DFT results

Task: estimate the DFT-PBEsol result for Al2Mo in Fmmm (remark: without LO-TO splitting).
Answer: top optical phonon 330 cm⁻¹

Task: estimate the DFT-PBEsol result for CoAgAl2 in P4/mmm (remark: without LO-TO splitting).
Answer: top optical phonon 354 cm⁻¹